Compound  Space group  Method  Result
Fr2NaAlF6  #166  r2SCAN shifted to the HSE06 gap  long-wavelength limit of the optical refractive index n∞ 1.52; electronic part of the relative permittivity (εel) 2.31; real refractive index (589 nm) 1.53; birefringence Δn at long wavelengths 0.002; birefringence at 589 nm 0.002; Abbe value 92
C16H12O10  #2  r2SCAN+rVV10 shifted to the HSE06 gap  long-wavelength limit of the optical refractive index n∞ 1.79; electronic part of the relative permittivity (εel) 3.19; real refractive index (589 nm) 1.85; birefringence Δn at long wavelengths 0.368; birefringence at 589 nm 0.414; Abbe value 17
Ba4LuSbO8  Cmmm  r2SCAN shifted to the HSE06 gap  long-wavelength limit of the optical refractive index n∞ 1.92; electronic part of the relative permittivity (εel) 3.68; real refractive index (589 nm) 1.95; birefringence Δn at long wavelengths 0.028; birefringence at 589 nm 0.029; Abbe value 42
MgAu2F8  C2/m  r2SCAN+rVV10 shifted to the HSE06 gap  long-wavelength limit of the optical refractive index n∞ 1.68; electronic part of the relative permittivity (εel) 2.82; real refractive index (589 nm) 1.71; birefringence Δn at long wavelengths 0.265; birefringence at 589 nm 0.289; Abbe value 34
LiTlSnBr6  P-31c  r2SCAN+rVV10 shifted to the HSE06 gap  long-wavelength limit of the optical refractive index n∞ 2.02; electronic part of the relative permittivity (εel) 4.09; real refractive index (589 nm) 2.18; birefringence Δn at long wavelengths 0.017; birefringence at 589 nm 0.039; direct-transition absorption onset at α = 1 × 10⁴ cm⁻¹ 2.36 eV
C11H11BrO2S  #9  r2SCAN+rVV10 shifted to the HSE06 gap  long-wavelength limit of the optical refractive index n∞ 1.79; electronic part of the relative permittivity (εel) 3.21; real refractive index (589 nm) 1.84; birefringence Δn at long wavelengths 0.075; birefringence at 589 nm 0.081; Abbe value 22
CaTeO4  P2/c  r2SCAN shifted to the HSE06 gap  long-wavelength limit of the optical refractive index n∞ 1.86; electronic part of the relative permittivity (εel) 3.44; real refractive index (589 nm) 1.89; birefringence Δn at long wavelengths 0.063; birefringence at 589 nm 0.070; Abbe value 35
SrLaMnTiO6  #7  r2SCAN+U shifted to the HSE06 gap  long-wavelength limit of the optical refractive index n∞ 2.23; electronic part of the relative permittivity (εel) 4.95; real refractive index (589 nm) 2.35; birefringence Δn at long wavelengths 0.049; birefringence at 589 nm 0.095; direct-transition absorption onset at α = 1 × 10⁴ cm⁻¹ 2.61 eV
NaCrF6  #2  r2SCAN+U shifted to the HSE06 gap  long-wavelength limit of the optical refractive index n∞ 1.65; electronic part of the relative permittivity (εel) 2.74; real refractive index (589 nm) 1.71; birefringence Δn at long wavelengths 0.026; birefringence at 589 nm 0.034; Abbe value 14
Cs2CuF4  #139  r2SCAN shifted to the HSE06 gap  long-wavelength limit of the optical refractive index n∞ 1.42; electronic part of the relative permittivity (εel) 2.02; real refractive index (589 nm) 1.43; birefringence Δn at long wavelengths 0.020; birefringence at 589 nm 0.022; Abbe value 83
LiTi(CO3)(PO4)  #4  r2SCAN shifted to the HSE06 gap  long-wavelength limit of the optical refractive index n∞ 1.68; electronic part of the relative permittivity (εel) 2.82; real refractive index (589 nm) 1.71; birefringence Δn at long wavelengths 0.047; birefringence at 589 nm 0.051; Abbe value 28
Cm2SCl4  #15  r2SCAN shifted to the HSE06 gap  long-wavelength limit of the optical refractive index n∞ 2.05; electronic part of the relative permittivity (εel) 4.22; real refractive index (589 nm) 2.10; birefringence Δn at long wavelengths 0.056; birefringence at 589 nm 0.063; Abbe value 30
GdIBr  #6  r2SCAN+rVV10 shifted to the HSE06 gap  long-wavelength limit of the optical refractive index n∞ 2.64; electronic part of the relative permittivity (εel) 6.95; real refractive index (589 nm) 2.36; birefringence Δn at long wavelengths 0.911; birefringence at 589 nm 1.476; direct-transition absorption onset at α = 1 × 10⁴ cm⁻¹ 1.13 eV
T1-phase NaNbO3  -  r2SCAN shifted to the HSE06 gap  long-wavelength limit of the optical refractive index n∞ 2.23; electronic part of the relative permittivity (εel) 4.98; real refractive index (589 nm) 2.34; birefringence Δn at long wavelengths 0.006; birefringence at 589 nm 0.006; Abbe value 15
KLiPdF5  C2/c  r2SCAN shifted to the HSE06 gap  long-wavelength limit of the optical refractive index n∞ 1.83; electronic part of the relative permittivity (εel) 3.36; real refractive index (589 nm) 2.10; birefringence Δn at long wavelengths 0.737; birefringence at 589 nm 1.291; direct-transition absorption onset at α = 1 × 10⁴ cm⁻¹ 2.64 eV
TlSc3(BO3)4  #155  r2SCAN shifted to the HSE06 gap  long-wavelength limit of the optical refractive index n∞ 1.92; electronic part of the relative permittivity (εel) 3.70; real refractive index (589 nm) 1.98; birefringence Δn at long wavelengths 0.111; birefringence at 589 nm 0.136; Abbe value 18
LaCeN2I  #11  r2SCAN+rVV10 shifted to the HSE06 gap  long-wavelength limit of the optical refractive index n∞ 2.41; electronic part of the relative permittivity (εel) 5.79; real refractive index (589 nm) 2.58; birefringence Δn at long wavelengths 0.216; birefringence at 589 nm 0.269; Abbe value 8.2
Th(SO4)(TeO3)  #14  r2SCAN shifted to the HSE06 gap  long-wavelength limit of the optical refractive index n∞ 1.84; electronic part of the relative permittivity (εel) 3.39; real refractive index (589 nm) 1.87; birefringence Δn at long wavelengths 0.052; birefringence at 589 nm 0.058; Abbe value 42
Pb3As2Te2S4  #166  r2SCAN shifted to the HSE06 gap + SOC  long-wavelength limit of the optical refractive index n∞ 4.84; electronic part of the relative permittivity (εel) 23.4; real refractive index (589 nm) 5.75; birefringence Δn at long wavelengths 0.303; birefringence at 589 nm 0.267; direct-transition absorption onset at α = 1 × 10⁴ cm⁻¹ 0.64 eV
KAsTeO6  #149  r2SCAN shifted to the HSE06 gap  long-wavelength limit of the optical refractive index n∞ 1.73; electronic part of the relative permittivity (εel) 3.00; real refractive index (589 nm) 1.76; birefringence Δn at long wavelengths 0.077; birefringence at 589 nm 0.084; Abbe value 45
C17H14O6S  #2  r2SCAN+rVV10 shifted to the HSE06 gap  long-wavelength limit of the optical refractive index n∞ 1.79; electronic part of the relative permittivity (εel) 3.22; real refractive index (589 nm) 1.86; birefringence Δn at long wavelengths 0.375; birefringence at 589 nm 0.444; Abbe value 16
TlHg3Sb2Br3  #57  r2SCAN+rVV10 shifted to the HSE06 gap  long-wavelength limit of the optical refractive index n∞ 2.79; electronic part of the relative permittivity (εel) 7.79; real refractive index (589 nm) 3.36; birefringence Δn at long wavelengths 0.060; birefringence at 589 nm 0.100; direct-transition absorption onset at α = 1 × 10⁴ cm⁻¹ 1.86 eV
Na8SnSb4  #227  r2SCAN+rVV10 shifted to the HSE06 gap  long-wavelength limit of the optical refractive index n∞ 2.78; electronic part of the relative permittivity (εel) 7.74; real refractive index (589 nm) 3.21; direct-transition absorption onset at α = 1 × 10⁴ cm⁻¹ 0.83 eV; computed blueshift of the absorption onset from the bandgap 0.04 eV; direct-transition absorption onset at α = 10 × 10⁴ cm⁻¹ 2.30 eV
Cs2NaZrOF5  #107  r2SCAN shifted to the HSE06 gap  long-wavelength limit of the optical refractive index n∞ 1.57; electronic part of the relative permittivity (εel) 2.47; real refractive index (589 nm) 1.59; birefringence Δn at long wavelengths 0.080; birefringence at 589 nm 0.086; Abbe value 67